First-principles data

Formula  Symmetry  Theory  Remark  Formation energy [eV/atom]  expt.
AgCr₂N  Pmmn  DFT (PBEsol)  not the ground state  -0.15  -
C6H18Si2Te  C2/c  r2SCAN+D3(BJ)  -  -0.25  -
Ge₂MgO₅  P1̄  DFT (r2SCAN)  -  -2.16  -
Mg3Ga3Si2SbO14  P321  revTPSS  doubtful: it includes the strain energy of another functional's geometry  -2.27  -
ScSi₂Ti₃  Fmm2  r2SCAN-L  doubtful: it includes the strain energy of another functional's geometry  -0.57  -
CuAu5In2  Pmm2  MACE-MPA-0 (machine-learned potential)  -  -0.10  -
KLaO₆SnZr  P4̄2₁m  MACE-MPA-0+D3(BJ) (machine-learned potential)  -  -2.87  -
As₂CsO₇V  C2  DFT (r2SCAN)  -  -1.78  -
Fe₅IrSi₂  P4̄m2  DFT (PBEsol)  -  -0.40  -
ordered CdAs₀.₇₅P₁.₂₅  P1  LAK  doubtful: it includes the strain energy of another functional's geometry  -0.20  -
GeHgTe  Pmn2₁  PET-OMAD-S (machine-learned potential)  -  0.01  -
HgSe  P63/mmc  RPA@r2SCAN  -  -0.09  HgSe (F-43m): formation enthalpy -59.5 kJ/mol (298 K)
AgTl₅  I4/mcm  PET-OMat-S (machine-learned potential)  -  0.05  -
Ti2MnAu2CoAl2  P-4m2  PET-OMat-S (machine-learned potential)  -  -0.37  -
CsKO₄Os  I4̄  DFT (r2SCAN)  -  -1.46  -
Cr3Mo3Sn2  R-3  SevenNet-l3i5 (machine-learned potential)  -  0.09  -
Pd₂PtTl  P4/mmm  optB88-vdW  -  -0.10  -
Ba₂MgO₆Rh  Fm3̄m  SevenNet-l3i5 (machine-learned potential)  not the ground state  -1.87  -
CaSSeZn  R3m  PET-MAD-S 1.6 (machine-learned potential)  -  -1.45  -
Ag₇Al  Pmmm  DFT-LDA  doubtful: it includes the strain energy of another functional's geometry  -0.02  -
CaLa₃Pd₂Si₂  P1  hybrid DFT (HSE06)  doubtful: it includes the strain energy of another functional's geometry  -0.82  -
CrP2  P-6m2  hybrid DFT (HSE06)  -  -0.05  -
PbSe₃  P2₁/m  DFT-LDA  doubtful: it includes the strain energy of another functional's geometry  -0.14  -
CdNa₂Se₄Si  I4̄2m  LAK  -  -0.89  -